the first transition state in the aqueous cleavage of the Si-O bond of Si(CH3)(OH)2-OSi(OH)3 (a cluster model of a low-k organosilicate) by acid hydrolysis with H3O⁺ (3 further explicit waters, etchant at 1 mol/L, associative path; at this point: Si-O forms and H transfer) was studied in B3LYP-D4/C-PCM, where its r(Si–O_leaving) equals 1.813 Å, its abs(ν_imag) equals 478 cm⁻¹, its length of the partially formed Si-O bond equals 2.062 Å and its ∠(forming bond, bond to LG) equals 174 degrees.
Within r²SCAN+rVV10, the band of the antisymmetric C-H stretch of CH3 bonded to Si (6 modes per cell) at the reacting site after the step Si-H* + SiMe3Cl → Si-SiMe3* + HCl on Si(100)-(2×1), with one H on each dimer atom (1.2 nm² cell) (remark: the product may have lower forms) is found to have a lowest harmonic frequency in the band of 3087 cm⁻¹, a position of the band's highest-lying mode in the harmonic approximation of 3115 cm⁻¹, a band position in the harmonic approximation with the electric vector perpendicular to the surface of 3091 cm⁻¹ and a harmonic wavenumber ν̃ probed by an in-plane electric field of 3104 cm⁻¹.
The reaction O-H* + Hf(NEtMe)4 → O-Hf(NEtMe)3* + HNEtMe (first ligand exchange) on hydroxylated hexagonal La2O3(0001), with 10.0 OH per nm² (1.20 nm² cell) was studied in r²SCAN+rVV10 (remark: this method missed its lab check on barriers; crowded by its periodic images), where its activation energy with respect to the adsorbed reactant equals 0.28 eV, its apparent barrier referenced to separated reactants equals -1.69 eV and its reverse activation energy from the adsorbed products equals 1.11 eV.
Within r²SCAN+rVV10, Pt(MeCp)Me3 adsorbed on amorphous Al2O3 with 7.2 F per nm² (intact molecule, surface coverage 0.90 nm^-2) (remark: one small patch, and a learned potential made the glass; the surface is metastable, as it has a lower form) is found to have a shortest C_ads–Al_surf bond distance of 2.29 Å, a largest-magnitude change in Pt-C bond length on adsorption (signed) of 0.081 Å and a maximum adsorption-induced C–C bond length change of 0.031 Å.
Within ωB97M-V//ωB97X-D3(BJ), dissociative electron capture by Ga(O2CH) in the gas phase to form Ga⁻ and O2CH (remark: not checked against measurements; an atom's spin-orbit lowering may be too small) is found to have a 0 K thermochemical threshold energy of 4.64 eV.
An H atom (of a hydroxyl; nearest O at 0.973 and 2.01 Å; its O has Zn at 1.93 Å (which has 4 O), Zn at 1.98 Å (5 O)) at interstitial H (charge -1; as a hydroxyl; nearest metals Zn at 2.4 Å, Zn at 2.6 Å, In at 2.8 Å, Zn at 3.2 Å and In at 3.3 Å) in amorphous InGaZnO4 of low density (5.53 g/cm³) was studied in r2SCAN meta-GGA (remark: such values missed their lab check, which had only other elements; a learned potential made the glass; metals trap two of the electrons, and in HSE06 such forms are almost never as stable as charge +1), where its ²H quadrupole coupling constant C_Q equals 0.272 MHz and its electric field gradient asymmetry parameter equals 0.04.
Within optB86b-vdW, a 3-layer stack of MoSi2N4 in AbBcBbA BcCaCcB CaAbAaC stacking (atomic planes listed from the bottom, A/B/C for anions and a/b/c for cations) (remark: not checked against measurements) is found to have an interlayer distance between the facing atomic planes of layers 1 and 2 from the bottom of 2.987 Å and an interlayer distance between the facing atomic planes of layers 2 and 3 from the bottom of 2.987 Å.
Within r²SCAN-D4/SMD//B3LYP-D4, Si-H bond oxidation by H2O2 in water (SiGe cluster model Si(GeH3)(SiH3)(OH)-H) (1 M etchant, +3 explicit H2O, multi-step oxidation) (remark: this method missed its lab check; the change with temperature is unreliable) is found to have a log10 of the pseudo-first-order Eyring rate constant per bond in s⁻¹ at 80 °C and 1 mol/L etchant of 0.7.